{"compound": "a-InGaZnO4 at a low density of 5.53 g/cm³", "system": "O atom (neighbours Ga at 1.82 Å (which has 4 O), In at 2.14 Å (4 O), In at 2.19 Å (6 O); 2.94 Å from the defect) at an O vacancy holding two H (charge 0; as two H on metals; the missing O was bonded to 2 In and 2 Zn; nearest metals In at 2.0 Å, Zn at 2.2 Å, In at 2.3 Å, Zn at 2.5 Å and Zn at 3.5 Å)", "method": "DFT (r2SCAN)", "remark": "such values missed their lab check; a learned potential made the glass", "C_Q(¹⁷O) [MHz]": 5.72, "quadrupolar asymmetry": 0.43}